Formula; Symmetry; Theory; Remark; Calculated difference between the direct and fundamental G0W0 band gaps without excitonic effects [eV]
MgCd2S3; Cmc21; G0W0 from r²SCAN; -; 0.00
monoclinic Mg2AuTaO6; P21/m, #11; G0W0 from r²SCAN; -; 0.17
tetragonal barium holmium tantalate (Ba2HoTaO6); I4/m, #87; G0W0 from r²SCAN; 4f levels left out; 0.03
Ag2TiO3; C2/c; G0W0 from r²SCAN; -; 0.00
rhombohedral magnesium fluorotitanate (MgTiF6); R-3, #148; G0W0 from r²SCAN; -; 0.01
tetragonal KGaTe2; I-42d, #122; G0W0 from r²SCAN; -; 0.00
rhombohedral rubidium bromate (RbBrO3); R3m, #160; G0W0 from r²SCAN; -; 0.00
rhombohedral AlGeSe; R-3m, #166; G0W0 from r²SCAN; -; 0.03
Tl6Si2O7; P-3; G0W0 from r²SCAN; -; 0.00
wolframite indium orthotantalate; -; G0W0 from r²SCAN; -; 0.21
hexagonal SrTa4O11; P6322, #182; G0W0 from r²SCAN; -; 0.12
orthorhombic Cd2ZnS3; Cmc21, #36; G0W0 from r²SCAN; -; 0.00
LiGaSe2; Pna21; G0W0 from r²SCAN; -; 0.00